With HSE06 on r²SCAN geometries, we obtain for the metal with the most spin at interstitial H (charge 0; with a neutral H atom or a hole on O) in a-InGaZnO₄ at a low density of 5.24 g/cm³ (remark: a learned potential made the glass; the isotropic part lacks core polarization; such forms are almost never the stable ones; some sites ionize in HSE06) an isotropic ⁶⁷Zn hyperfine coupling (mean over 6 sites where that is Zn) of -43.0 MHz, an isotropic ⁶⁷Zn hyperfine coupling (lowest of 6 sites where that is Zn) of -82.0 MHz, an isotropic ⁶⁷Zn hyperfine coupling (highest of 6 sites where that is Zn) of 5.0 MHz and a scatter (1σ) of the isotropic ⁶⁷Zn hyperfine coupling (over 6 sites where that is Zn) of 35 MHz. Calculations on a Zn atom (neighbours O at 1.93, 2.00 and 2.02 Å; H at 1.96 Å; nearest metal Ga at 2.92 Å; 1.96 Å from the defect) at an O vacancy holding one H (charge 0; as H on metal; the missing O was bonded to 2 Ga and 1 Zn; nearest metals Ga at 1.8 Å, Zn at 2.0 Å, Ga at 2.9 Å, Zn at 3.0 Å and Zn at 3.1 Å) in amorphous Ga-Zn oxide (Ga:Zn = 1:1) with LAK on r²SCAN geometries (remark: not checked against measurements; a learned potential made the glass; the isotropic part lacks core polarization; this form is never the stable one in HSE06) yield an isotropic part of the ⁶⁷Zn hyperfine interaction of 76.5 MHz, a principal ⁶⁷Zn hyperfine coupling constant of smallest magnitude of 68.0 MHz, a ⁶⁷Zn hyperfine principal value (intermediate in magnitude) of 74.7 MHz and a largest-magnitude principal component of the zinc-67 hyperfine interaction of 86.8 MHz.